First-principles data

DD-PBE0 on HSE06 geometries predicts that Co_Si in 4H-SiC (4H polytype, charge -2, spin 3/2, on the hexagonal site of Si, about C3v symmetry, nucleus: Co with 4 C at 2.02 to 2.03 Å, part of the defect and with the most spin) (remark: not checked against measurements) has a ⁵⁹Co nuclear quadrupole coupling constant of 0.17 MHz.
DD-PBE0 on HSE06 geometries predicts that Co_Si in c-Si (charge -1, spin 1, about Cs symmetry, nucleus: Co with 4 Si at 2.31 to 2.33 Å, part of the defect and with the most spin) (remark: not checked against measurements) has a ⁵⁹Co nuclear quadrupole coupling constant of 55.7 MHz.
PBEsol on HSE06 geometries gives Co on Hf's site in monoclinic HfO2 (P21/c) (charge +2, spin 3/2, about C1 symmetry, nucleus: Co with 6 O at 1.84 to 1.97 Å, part of the defect and with the most spin) (remark: not checked against measurements; a lower, rearranged state exists; the ground state is unsure; another electronic state than HSE06's) a ⁵⁹Co nuclear quadrupole coupling constant of 82.8 MHz.